H/Si(111) at 1 ML on top Si sites with 5.2 H atoms per nm² swapped for F, one impact of a neutral 25 eV Ar atom, polar angle 0°, aim 0.1 Å from highest Si, trajectory clearing H at 1.5 Å above the top by 0.10 Å and Si at the top by 0.10 Å, T_slab = 0 K, at F_max on the projectile | RPBE on r²SCAN geometries (remark: not checked against measurements; one trajectory, not a mean) | potential energy relative to the slab at rest and the projectile at infinity 7.58 eV
restructured variant of non-crystalline Si3N4 carrying both NH and F, one impact of a neutral 25 eV H atom, 0° incidence (along the normal), aimed 0.1 Å from the top Si atom, passing an F 0.6 Å above the top at 0.69 Å and an Si 0.8 Å below the top at 0.10 Å, slab temperature 0 K, at the time the force on the projectile peaks | RPBE on r²SCAN geometries (remark: not checked against measurements; one trajectory, not a mean; a learned potential made the glass) | potential energy relative to the slab at rest and the projectile at infinity 19.61 eV